First-principles data

r2SCAN gives a substitutional chlorine impurity (Cl_O) in amorphous InGaZnO4 (at an O site originally bonded to Ga at 1.83 Å, Ga at 1.85 Å, Zn at 1.96 Å) (remark: a learned potential made the glass; not checked against measurements; one site in one model; in a larger cell the conduction band may take its electrons; the ion has left its site, so it's more like an interstitial near a neutral vacancy) a (-1/+1) charge transition level below the CBM of -0.90 eV.